Computed values

DFT (r2SCAN) predicts that migration of the Ca interstitial in theta-Al2O3 (space group C2/m) (path: the lowest for long-range travel along one line, charge +2) (remark: a rival form or path lies close; it may have changed its form; not checked against measurements) has an activation energy for migration under -2% biaxial strain in the (001) plane of 1.168 eV.